Formula; Symmetry; System; Functional; Result
monoclinic AlMnSi; #15; (001) slab, non-spin-polarized; r²SCAN; E_surf 1.83 J/m2
tetragonal Fe14GaSi; #123; -; r²SCAN; "maximum local magnetic moment 2.95 Bohr magnetons; net magnetization 2.25 T; magnitude of the spin polarization at the Fermi level 37 %; energy change from FM to the most stable non-FM ordering 49 meV per magnetic atom"